Computed values

SnTiO4 [#109], oxygen interstitial by r²SCAN with HSE06 band edges (remark: further charges may be stable) => emission width at 300 K (hole capture at charge -2) 0.67 eV
CoHfSi (101) [#62], terminated by Hf2Si over Co by DFT-r2SCAN => work function 3.62 eV
HfZrO4 [Pc], W on Hf's site, an ordered alloy by DFT-HSE06 (remark: some electrons of W_Hf(-3) may be the host's own) => transition level above valence band (-1/-3) 5.02 eV, transition level below conduction band (-1/-3) 0.57 eV
4H-silicon carbide [#186], substitutional arsenic impurity at the silicon site complexed with a substitutional gallium impurity at the silicon site by DFT-HSE06 (remark: shallow levels aren't counted) => only stable charge 0 e
rock-salt BaO [Fm-3m], (210) surface, ending in BaO over BaO, from the bulk band edges by DFT-r2SCAN => ionization potential 3.12 eV [measured: BaO (Fm-3m): ionisation energy = 5 eV (photoemission threshold)]
AlInBaF6 (11-20) [#156], terminated by 2 F over BaInAlF2 by DFT-r2SCAN => empty surface states below conduction bottom 0.61 eV, tensile surface stress averaged over directions 0.3 N/m
Cu2Cd0.25Zn0.75GeSe4 [#121], random alloy by DFT-r2SCAN => volume 22.1 Å³/atom
beta-Ga2O3 [C2/m], Be on Ga's site next to Sn on Ga's site by DFT-r2SCAN => lowest energy found relative to the nearest pair (charge 0, 4.47 Å apart) 0.22 eV
FeSi4P4 [#1], hydrogen interstitial, under the most favorable growth conditions for the defect by r²SCAN with HSE06 band edges => formation energy with Fermi level at valence band top (charge +1) 0.11 eV, formation energy with Fermi level at valence band top (charge -1) 3.25 eV
ullmannite-type IrSbS (110), terminated by S over Ir, from the bulk band edges by DFT-HSE06 => ionization potential 5.62 eV
Y2Be2GeO7 [P-421m], (201) surface, ending in half a plane of O over half a plane of O and O by DFT-r2SCAN => surface energy 1.37 J/m2
Cu5O4(PO4)2 [P-1], (120) surface, ending in half a plane of O over O, half a plane of O and CuO2P by DFT-r2SCAN => outer atoms move out from slab middle (O) 0.15 Å
c-boron nitride, nitrogen interstitial by DD-RSH-CAM => transition level above valence band (+1/0) 1.65 eV, transition level below conduction band (+1/0) 4.91 eV, transition level above valence band (0/-1) 3.82 eV, transition level below conduction band (0/-1) 2.74 eV
SiAsTe3 [#148], substitutional bromine impurity at the tellurium site by r²SCAN+rVV10 with HSE06 band edges (remark: further charges may be stable) => transition level above valence band (+1/-3) 0.53 eV, transition level below conduction band (+1/-3) 0.50 eV
ZnTiB2O6 [#14], substitutional beryllium impurity at the boron site by r²SCAN with HSE06 band edges => emission width at 300 K (electron capture at charge 0) 0.75 eV
ZnCd2Te3 [#9], tellurium on the zinc site by r²SCAN+rVV10 with HSE06 band edges => transition level above valence band (+2/+1) 0.13 eV, transition level below conduction band (+2/+1) 1.64 eV, transition level above valence band (+1/0) 0.56 eV, transition level below conduction band (+1/0) 1.21 eV, transition level above valence band (0/-1) 1.31 eV, transition level below conduction band (0/-1) 0.46 eV